Computed values

α-cristobalite SiO2(101) with 4.9 NH2 per nm², etch step (*O)3Si(NH2) + HCl(g) → (*O)3SiCl + NH3(g) (HCl replacing NH2), 1.63 nm² cell; transition-state theory on r2SCAN+rVV10 (remark: this method missed its lab check on barriers; a higher saddle may lie on the way; a lower path may exist; the saddle covers only a later part of the step; the surface is metastable, as it has a lower form); log10 of the rate of crossing the barrier in s⁻¹ (from the gas at 1 Torr, per free site, 250 °C): -3.1; log10 of the rate of crossing the barrier in s⁻¹ (from the gas at 1 Torr, per free site, 600 °C): -0.7
Cl-terminated Si(111) (one Cl per surface Si atom), etch step (*Si)3SiCl + H2O(g) → (*Si)2SiCl(OH) + *SiH (H2O breaking the Si-Si back bond), computational cell spanning 1.15 nm² in the surface plane; transition-state theory on RPBE//r2SCAN+rVV10 (remark: r2SCAN+rVV10 missed its lab check on barriers); log10 of the rate of crossing the barrier in s⁻¹ (from the gas at 1 Torr, per free site, 25 °C): -45.0; log10 of the rate of crossing the barrier in s⁻¹ (from the gas at 1 Torr, per free site, 250 °C): -24.7; log10 of the rate of crossing the barrier in s⁻¹ (from the gas at 1 Torr, per free site, 600 °C): -13.8
H-terminated Ge(110) (one H per surface Ge atom), etch step (*Ge)(*GeH)2GeH + N2O(g) → (*GeH)2GeH-O-*Ge + N2(g) (N2O inserting O into the Ge-Ge back bond), computational cell spanning 1.36 nm² in the surface plane; transition-state theory on rev-vdW-DF2//r2SCAN+rVV10 (remark: r2SCAN+rVV10 missed its lab check on barriers); log10 of the rate of crossing the barrier in s⁻¹ (from the gas at 1 Torr, per free site, 25 °C): -29.2; log10 of the rate of crossing the barrier in s⁻¹ (from the gas at 1 Torr, per free site, 250 °C): -15.1; log10 of the rate of crossing the barrier in s⁻¹ (from the gas at 1 Torr, per free site, 600 °C): -7.4; log10 of the rate constant of crossing the barrier in s⁻¹ (from the adsorbed state, 25 °C): -21.9
hydroxylated monoclinic HfO$_{2}$(-111) with 2.3 terminal and 2.3 bridging OH/nm², reaction O-AlMeCl* + H2O → O-AlCl(OH)* + CH4 (co-reactant's ligand exchange; following O-H* + AlMe2Cl → O-AlMeCl* + CH4; the grafted Al is bonded to one O and one OH of the surface), cell cross-section 1.31 nm² parallel to the surface; transition-state theory on ωB97M-V//r2SCAN+rVV10 (remark: r2SCAN+rVV10 missed its lab check on barriers; a higher saddle may lie on the way; a lower path may exist; the barrier may be largely the molecule's release from another site); log10 of the rate of crossing the barrier in s⁻¹ (from the gas at 1 Torr, per free site, 400 °C): -2.1; log10 of the rate constant of crossing the barrier in s⁻¹ (from the adsorbed state, 100 °C): -12.3; log10 of the rate constant of crossing the barrier in s⁻¹ (from the adsorbed state, 200 °C): -6.9; log10 of the rate constant of crossing the barrier in s⁻¹ (from the adsorbed state, 300 °C): -3.5; log10 of the rate constant of crossing the barrier in s⁻¹ (from the adsorbed state, 400 °C): -1.0
clean diamond(100)-(2×1) surface with symmetric dimers, etch step XeF2(g) → F (on 1 C) + XeF (on 1 C) (XeF2 breaking its Xe-F bond), computational cell spanning 1.01 nm² in the surface plane; transition-state theory on RPBE//r2SCAN+rVV10 (remark: not checked against measurements; its electronic state is in doubt; r2SCAN+rVV10's magnetism here may be an artefact); log10 of the rate of crossing the barrier in s⁻¹ (from the gas at 1 Torr, per free site, 25 °C): -0.7; log10 of the rate of crossing the barrier in s⁻¹ (from the gas at 1 Torr, per free site, 250 °C): 0.8; log10 of the rate of crossing the barrier in s⁻¹ (from the gas at 1 Torr, per free site, 600 °C): 1.8
β-Si$_{3}$N$_{4}$(0001) slab capped with 6.0 NH$_{2}$/nm² and 6.0 NH/nm², etch step (*N)2SiF2 + PF3(g) → (*N)SiF3 + *N(PF2) (PF3 breaking the Si-N back bond; once the site has reacted with 1 HF; the site also has a dative bond to *NH2), computational cell spanning 1.50 nm² in the surface plane; transition-state theory on RPBE//r2SCAN+rVV10 (remark: r2SCAN+rVV10 missed its lab check on barriers; other bonds change too); log10 of the rate of crossing the barrier in s⁻¹ (from the gas at 1 Torr, per free site, 25 °C): -52.5; log10 of the rate of crossing the barrier in s⁻¹ (from the gas at 1 Torr, per free site, 250 °C): -29.7; log10 of the rate of crossing the barrier in s⁻¹ (from the gas at 1 Torr, per free site, 600 °C): -17.3
a-Si$_{2}$N$_{2}$O with coverages of 1.7 nm⁻² for NH$_{2}$, 3.4 nm⁻² for OH and 3.4 nm⁻² for NH, etch step (*N)(*O)2Si(OH) + H2O(g) → (*N)(*O)Si(OH)2 + *OH (H2O breaking the Si-O back bond), four-coordinate Si site, Si-O = 1.62/1.63/1.63 Å and Si-N = 1.71 Å in the initial state, 1.63 Å bond dissociates, 1.18 nm² periodic cell; transition-state theory on HSE06-D3(BJ)//r2SCAN+rVV10 (remark: r2SCAN+rVV10 missed its lab check on barriers; a higher saddle may lie on the way; its edge-sharing tetrahedra may be unusually reactive; one patch of a glass that a learned potential made; one site of one small amorphous model; the surface is metastable, as it has a lower form); log10 of the rate of crossing the barrier in s⁻¹ (from the gas at 1 Torr, per free site, 250 °C): -6.3; log10 of the rate of crossing the barrier in s⁻¹ (from the gas at 1 Torr, per free site, 600 °C): -3.0; log10 of the rate constant of crossing the barrier in s⁻¹ (from the adsorbed state, 25 °C): -15.7; log10 of the rate constant of crossing the barrier in s⁻¹ (from the adsorbed state, 250 °C): -3.4; log10 of the rate constant of crossing the barrier in s⁻¹ (from the adsorbed state, 600 °C): 3.2
amorphous HfF$_{4}$ model, ligand transfer F* + HCOOH → HCOO* + HF, which hands HCOO to a top Hf atom (originally bonded to 6 F), simulation cell with a 1.39 nm² cross-section parallel to the surface; transition-state theory on ωB97M-V//r2SCAN+rVV10 (remark: r2SCAN+rVV10 missed its lab check on barriers; a lower path may exist; one site of one small amorphous model); log10 of the rate of crossing the barrier in s⁻¹ (from the gas at 1 Torr, per free site, 350 °C): -2.3; log10 of the rate constant of crossing the barrier in s⁻¹ (from the adsorbed state, 150 °C): -9.3; log10 of the rate constant of crossing the barrier in s⁻¹ (from the adsorbed state, 250 °C): -5.1; log10 of the rate constant of crossing the barrier in s⁻¹ (from the adsorbed state, 350 °C): -2.2
β-ZrF$_{4}$(100) + 1 ZrF$_{4}$ unit, ligand transfer F* + HI → I* + HF, which hands I to the added Zr atom (originally bonded to 6 F), simulation cell with a 1.54 nm² cross-section parallel to the surface; transition-state theory on r2SCAN+rVV10 (remark: this method missed its lab check on barriers; the products lie above the transition state); log10 of the rate of crossing the barrier in s⁻¹ (from the gas at 1 Torr, per free site, 150 °C): 1.9; log10 of the rate of crossing the barrier in s⁻¹ (from the gas at 1 Torr, per free site, 250 °C): 1.9; log10 of the rate of crossing the barrier in s⁻¹ (from the gas at 1 Torr, per free site, 350 °C): 2.0; log10 of the rate constant of crossing the barrier in s⁻¹ (from the adsorbed state, 150 °C): 8.5; log10 of the rate constant of crossing the barrier in s⁻¹ (from the adsorbed state, 250 °C): 9.2; log10 of the rate constant of crossing the barrier in s⁻¹ (from the adsorbed state, 350 °C): 9.6
adsorbate-free Ge(001)-(2×1), reaction SiHCl3(g) → SiCl3* + H* (dissociative adsorption; SiCl3 goes to the Sn atom and H to the Ge atom) at neighbouring atoms of two dimers in one row (bare Ge and bare Sn), cell cross-section 2.56 nm² parallel to the surface; transition-state theory on r2SCAN+rVV10 (remark: this method missed its lab check on barriers); log10 of the rate of crossing the barrier in s⁻¹ (from the gas at 1 Torr, per free site, 300 °C): -1.4; log10 of the rate of crossing the barrier in s⁻¹ (from the gas at 1 Torr, per free site, 400 °C): -1.0; log10 of the rate of crossing the barrier in s⁻¹ (from the gas at 1 Torr, per free site, 500 °C): -0.7; log10 of the rate constant of crossing the barrier in s⁻¹ (from the adsorbed state, 300 °C): 6.4; log10 of the rate constant of crossing the barrier in s⁻¹ (from the adsorbed state, 400 °C): 7.2; log10 of the rate constant of crossing the barrier in s⁻¹ (from the adsorbed state, 500 °C): 7.8
bare anatase TiO$_{2}$(001), etch step *TiCl2 + HCl(g) → *TiCl2-Cl + H (on 1 O) (HCl splitting its H-Cl bond; once the site has reacted with 2 HCl), simulation cell with a 1.28 nm² cross-section parallel to the surface; transition-state theory on r2SCAN+rVV10 (remark: not checked against measurements; the reference surface relaxed to a lower form; the surface is metastable, as it has a lower form); log10 of the rate of crossing the barrier in s⁻¹ (from the gas at 1 Torr, per free site, 600 °C): 4.1
bare InP(111)A-(2×2), reaction Ga(CH3)3(g) → Ga(CH3)2* + CH3* (dissociative adsorption; Ga(CH3)2 goes to the P atom and CH3 to the In atom) at two bonded surface atoms (bare In and bare P), cell cross-section 1.80 nm² parallel to the surface; transition-state theory on rev-vdW-DF2//r2SCAN+rVV10 (remark: r2SCAN+rVV10 missed its lab check on barriers); log10 of the rate of crossing the barrier in s⁻¹ (from the gas at 1 Torr, per free site, 400 °C): 1.7; log10 of the rate of crossing the barrier in s⁻¹ (from the gas at 1 Torr, per free site, 550 °C): 1.3; log10 of the rate of crossing the barrier in s⁻¹ (from the gas at 1 Torr, per free site, 700 °C): 1.0; log10 of the rate constant of crossing the barrier in s⁻¹ (from the adsorbed state, 400 °C): 10.0; log10 of the rate constant of crossing the barrier in s⁻¹ (from the adsorbed state, 550 °C): 10.3; log10 of the rate constant of crossing the barrier in s⁻¹ (from the adsorbed state, 700 °C): 10.5